Computed values

sX-LDA gives a neutral Mg interstitial in MgCd2HgTe4 in Pm (32-atom cell) a computed widest gap near the Fermi level of 0.925 eV and a computed gap between filled and empty levels of 0.925 eV.